reaction MoH2Cp2* → MoH2(cyclo[CCHCHCHCH])(Cp)* + H* on Si-terminated tetragonal MoSi2(112) precovered with 4.8 CH3 per nm², 1.65 nm² surface supercell by harmonic transition-state theory on RPBE//rev-vdW-DF2 (remark: may be too fast, as any rise to the separated fragments isn't counted; the reactant is unbound in this method, so this means little) => log10 of the forward rate constant in s⁻¹ (200 °C) -22.6, log10 of the forward rate constant in s⁻¹ (300 °C) -16.7, log10 of the forward rate constant in s⁻¹ (400 °C) -12.5
Si(100) 2×1 with both atoms of every dimer bearing one F, etch step F(g) → F (on the site's own Si), with the surface's Ge-Si (the named bond) parted (the first reaction of F• near the Si-Ge back bond of (*Ge)2(*SiF)SiF; Ge in place of two of the site's Si neighbours), surface unit cell of 1.18 nm² by RPBE//r2SCAN+rVV10 (remark: r2SCAN+rVV10 missed its lab check on barriers; a barrierless path may exist; a lower path may exist; another bond may react more easily; semilocal DFT tends to lower or remove radicals' barriers; the etchant has already bound at the start; the path was followed in a higher electronic state; the saddle may be that of another motion) => activation barrier (from the start of the path) 0.11 eV, transition-state energy (relative to the separated reactants) -2.32 eV